Computed values

Formula; Space group; System; Functional; Remark; Result
Ni; #225; suspended (111)-oriented film, 0.4 nm in thickness,, number of atomic layers N = 2; DFT-PBEsol; -; "largest local magnetic moment on any atom 0.69 μB; net magnetic moment per 2-atom cell (sum of atomic moments) 1.38 μB"
Co; #194; cleavage along a (0001) plane doped with Hf at Co sites, Hf coverage 4.78 atoms nm⁻² or 1 per 4 primitive 1×1 cells, no net cell charge, cleavage through a 1.98 Å interlayer gap; DFT-PBEsol; -; "largest magnetic moment on any atom after rigid separation by 0.25 Å 1.68 μB; largest magnetic moment on any atom after rigid separation by 0.45 Å 1.74 μB; largest magnetic moment on any atom after rigid separation by 0.56 Å 1.76 μB; largest magnetic moment on any atom after rigid separation by 0.65 Å 1.77 μB; largest magnetic moment on any atom after rigid separation by 0.9 Å 1.79 μB; largest magnetic moment on any atom after rigid separation by 1.4 Å 1.81 μB"
Ag; #225; suspended (111)-oriented film, 1.19 nm in thickness,, 5 layers of atoms, upper face decorated with ordered nitrogen adatoms at an areal density of 6.9 nm⁻²; DFT-r2SCAN; "magnetic here, unlike the bulk, perhaps spuriously; functionals differ widely on its moments; the adsorbed layer is unstable against desorbing as molecules"; "largest local magnetic moment on any atom 0.19 μB; algebraically smallest magnetic moment on any atom (largest moment defined as positive) 0.00 μB; net magnetic moment per 11-atom cell (sum of atomic moments) 0.24 μB"
W2N; #141; unsupported Ø 0.48 nm nanowire with [110] axial orientation, made, modeled as a periodic W6N3 cell of 9 atoms; DFT-r2SCAN; "partly reconstructed from the ideal cut; magnetic here, unlike the bulk, perhaps spuriously; functionals differ widely on its moments; another spin state competes"; "largest local magnetic moment on any atom 0.18 μB; algebraically smallest magnetic moment on any atom (largest moment defined as positive) -0.10 μB; net magnetic moment per 9-atom cell (sum of atomic moments) 0.00 μB"
Al3Ti; #139; unsupported Ø 1.58 nm nanowire with [100] axial orientation, made, D0₂₂ structure, 48 atoms per repeat, Al36Ti12; PBEsol on rescaled r2SCAN geometries; functionals differ widely on its moments; "largest local magnetic moment on any atom 0.33 μB; algebraically smallest magnetic moment on any atom (largest moment defined as positive) -0.04 μB; net magnetic moment per 48-atom cell (sum of atomic moments) 1.41 μB"
CoSi; #198; suspended (110)-oriented film, 0.62 nm in thickness,, 12-layer slab, both surfaces Si-terminated, cut 0.58 Å above the underlying Co/Si layer, ordered N overlayer at 3.7 atoms/nm² on the upper surface only; RPBE on rescaled r2SCAN geometries; functionals differ widely on its moments; "largest local magnetic moment on any atom 0.60 μB; algebraically smallest magnetic moment on any atom (largest moment defined as positive) -0.01 μB; net magnetic moment per 17-atom cell (sum of atomic moments) 1.95 μB"
Re; #194; unsupported Ø 0.74 nm nanowire with [0001] axial orientation, made, 13 atoms per unit cell; DFT-r2SCAN; magnetic here, unlike the bulk, perhaps spuriously; "largest local magnetic moment on any atom 0.26 μB; algebraically smallest magnetic moment on any atom (largest moment defined as positive) -0.17 μB; net magnetic moment per 13-atom cell (sum of atomic moments) 1.42 μB"
ZrN; #225; suspended (110)-oriented film, 1.78 nm in thickness,, number of atomic layers N = 11; RPBE on rescaled r2SCAN geometries; -; "largest local magnetic moment on any atom 0.22 μB; algebraically smallest magnetic moment on any atom (largest moment defined as positive) -0.01 μB; net magnetic moment per 22-atom cell (sum of atomic moments) 0.43 μB"